Simulation summary

Formula, Symmetry, System, Theory, Remark, Result
first intermediate in the aqueous cleavage of the B-O bond of BF2-OSi(OH)3 (a cluster model of borosilicate glass) by two HF, -, "3 further explicit waters, etchant at 1 mol/L, its parts already together, associative path; at this point: adduct", ωB97M-V/SMD//B3LYP-D4, -, Wiberg bond order between the central B and the leaving O 0.79; IAO atomic charge at the B centre 1.06 e; IAO-derived partial atomic charge on the O being displaced -0.92 e
Rh(CH2CHCH2)3* + O* -> Rh(CH2CHCH2)2* + CH2CH(CH2)O* on Rh (100), -, -, harmonic transition-state theory on rev-vdW-DF2, "this method missed its lab check on barriers; the barrier may be far too high, as the path may not begin at the reactant's lowest pose; the path may not begin at the reactant's pose; DFT didn't follow the whole path", "300 °C reverse rate constant per site at unit coverages, log10(k/s⁻¹) 3.0"
"α-In2Se3-type monolayer In2SeTe2 (Te-In-Se-In-Te, bottom to top)", -, "homogeneous polarization reversal with the lattice held fixed, at the saddle point", r²SCAN+rVV10, not checked against measurements, minimum In–Se distance for 6-fold coordinated In 2.58 Å; distance from 6-coordinate In to its farthest Se neighbor 3.60 Å; minimum In–Te distance for 6-fold coordinated In 2.81 Å; distance from 6-coordinate In to its farthest Te neighbor 2.88 Å
TiSi, Pnma, "randomly placed Ti atoms on Si sites, 3.1 per 100 lattice sites, or 6% of the Si sites, begun with parallel moments, atoms at rest, averaged over directions", LDA + Kubo-Greenwood on PBEsol geometries, "may be somewhat high, as the method gives the perfect crystal a resistivity too; the host has few or slow carriers, so it may be off severalfold; relaxed without spin", single-spin-channel residual resistivity ρ0 (spin parallel to the initial magnetisation) 310 micro-ohm cm; residual electrical resistivity of the down-spin subband alone (initial moments taken as spin up) 310 micro-ohm cm
bixbyite In2O3, -, "interstitial N, total magnetization (μB): 1 for q = +2, 2 for q = +1", HSE, "one vibration describes it poorly; from an extrapolated curve; such barriers missed their lab check, and real ones can be far lower", Marcus barrier height for electron trapping at the defect with charge +2 0.50 eV
cubic RuSi, Pm-3m, "under uniaxial tension along [211], all other stress components relaxed", GGA-PBEsol, not checked against measurements; in r2SCAN an instability sets in before the peak, critical engineering strain εc at peak tensile stress 22.5 %
an extra Mg atom in amorphous Ta40W35Si25, -, "relaxed from the largest voids, mean over sites", r²SCAN, a learned potential made the glass, Bader charge of Mg at the saddle point of the lowest-barrier hop 1.53 e; volume enclosed by the zero-flux surfaces around Mg at the lowest-barrier hop's saddle point 4.9 Å^3; magnetic moment of Mg at the saddle point of the jump with the lowest migration barrier 0 Bohr magnetons; first-neighbor distance of Mg at the saddle of the hop with the lowest activation energy 2.41 Å
an extra Mg atom in amorphous Zn2SiO4, -, "charge +2, mean over cells", r²SCAN, a learned potential made the glass, Q_Bader(Mg) at the saddle point of the migration path 1.76 e; total magnetic moment at the transition state of migration 0.0 Bohr magnetons; nearest-neighbor distance of Mg at the transition state of migration 1.88 Å; network deformation energy of the glass in the activated state of the diffusion hop 3.81 eV